At the PET-OMAD-S (machine-learned potential) level, α-CuInSe$_{2}$ (+1% (110) biaxial strain, out-of-plane dimension fixed) shows an energy relative to the unstrained cell of 2.021 meV/atom and a mean in-plane stress, positive in tension of 1.310 GPa.